Computed values

formula; system; functional; remark; result
a-SiO2 (4.1 OH/nm²); "etch step (*O)Si(OH)3 + H2O(g) → *OH + Si(OH)4(g) (H2O breaking the last Si-O back bond; once the site has reacted with 2 H2O), Si site with initial Si-O bond lengths of 1.61, 1.61, 1.63 and 1.65 Å, cleavage of the 1.63 Å bond, 1.45 nm² surface cell"; transition-state theory on HSE06-D3(BJ)//r2SCAN+rVV10 with a ωB97M-V cluster correction; "r2SCAN+rVV10 missed its lab check on barriers; one patch of a glass that a learned potential made; one site of one small amorphous model; the surface is metastable, as it has a lower form"; "common logarithm of the rate in s⁻¹ per empty site for crossing the barrier from the gas at 1 Torr and 250 °C -7.7; common logarithm of the rate in s⁻¹ per empty site for crossing the barrier from the gas at 1 Torr and 600 °C -3.7; log10 k (k in s⁻¹, reaction from the adsorbed state, 25 °C) -15.2; log10 k (k in s⁻¹, reaction from the adsorbed state, 250 °C) -3.7; log10 k (k in s⁻¹, reaction from the adsorbed state, 600 °C) 2.4"
reaction CHCCHCHC* → CCHCHC* + CH* on Al-terminated γ-TiAl(110); -; RPBE//rev-vdW-DF2; -; transition-state energy relative to the adsorbed reactant 0.50 eV